{"formula": "CdSn4Se5", "sg": "I4/m", "case": "at 4.5 GPa", "xc": "GGA-PBEsol", "volume per atom [Å^3/atom]": 23.9}
{"formula": "TiPt", "sg": "R-3m", "xc": "r²SCAN", "N(E) within ~0.2 eV of EF [states/eV per atom]": 1.256, "Fermi-surface average of vF [10⁵ m/s]": 3.306, "energy relative to the Pmma phase [meV/atom]": 395.3}